formula  case  functional  remark  result
baddeleyite-type hafnium oxide  Si hopping between interstitial positions, path: the lowest for long-range travel within one plane, charge +4  HSE06  not checked against measurements  migration barrier 2.51 eV; migration volume (positive if pressure raises the barrier) -3.3 Å³; slope of the migration barrier with tensile biaxial strain in the (001) plane -86 meV/%; slope of the migration barrier with tensile strain under uniaxial stress along [100] 141 meV/%
low-density non-crystalline InGaZnO<sub>4</sub> (mass density 4.75 g/cm³)  O atom (bonded to 1 In, 1 Ga and 2 Zn at 1.89 to 2.41 Å), melt-quench model no. 6, without defects  r²SCAN with semicore states  such values missed their lab check; a learned potential made the glass  quadrupole coupling C_Q of ¹⁷O -2.87 MHz